Simulation summary

Q: What does rigid-ion Morse (force field) give for ordered Sn0.5Si0.5O2 (#65) ((010) plane strained biaxially by -1.2%)?
A: The strain energy Es is 6.430 meV atom⁻¹ and the average in-plane stress (σxx + σyy)/2 (tensile > 0) is -8.760 GPa.

Q: What does GGA-PBE give for intermetallic MnFeCo3Ni3 (#166) ((0001) plane strained biaxially by +0.8%)?
A: The DOS within ~0.2 eV of EF is 1.164 states/eV per atom, the spin polarization near EF is -15.22 % and the largest on-site spin moment is 2.759 μ_B.

Q: What does LDA (VWN) give for the zinc tin nitride ZnSnN2 (#187)?
A: The DOS within ~0.2 eV of EF is 0.267 states/eV per atom.

Task: estimate the PBE+U result for the lithium vanadium zinc oxide Li4V3Zn3O12 (#22).
Answer: magnetic moment 0.04 μB/atom

Task: estimate the GGA-PBE result for Mg2STe (R-3m).
Answer: density 3.916 g/cm3, mean NN distance 2.759 Å, length of lattice vector a 3.963 Å, unit-cell parameter c 19.48 Å and average Mg-site bond length (6 nearest neighbors) 2.809 Å

Task: estimate the r²SCAN result for Ni3Pb2Se2 shandite ((10-10) plane strained biaxially by +1.5%).
Answer: DOS within ~0.2 eV of EF 0.493 states/eV per atom, strain energy Es 2.100 meV atom⁻¹ and average in-plane stress (σxx + σyy)/2 (tensile > 0) 1.206 GPa

Task: estimate the GGA-PBEsol result for the potassium tin oxide K4SnO4 (#2) ((001) plane strained biaxially by -1%).
Answer: strain energy Es 0.878 meV atom⁻¹ and average in-plane stress (σxx + σyy)/2 (tensile > 0) -0.583 GPa

Task: estimate the LAK result for ordered HfSn0.5Si0.5O4 (#47) (remark: doubtful: it includes the strain energy of another functional's geometry).
Answer: formation energy per atom -3.00 eV per atom

Q: What does PET-MAD-S 1.6 (machine-learned potential) give for the magnesium gallium antimonide Mg4GaSb (#166) (remark: without LO-TO splitting)?
A: The maximum zone-center phonon frequency (no LO-TO splitting) is 267 cm-1.

Q: What does TPSS give for the tantalum vanadium oxide TaVO5 (#107) (remark: doubtful: it includes the strain energy of another functional's geometry)?
A: The formation energy per atom is -2.35 eV per atom.

Q: What does r²SCAN give for the yttrium scandium indium arsenide YSc2InAs4 (#139)?
A: The K0 is 83 GPa.

Q: What does PET-OMat-S (machine-learned potential) give for intermetallic MnFe6Pt2Co (#99)?
A: The lowest zone-centre optic mode frequency (negative when imaginary) is 56.95 cm-1.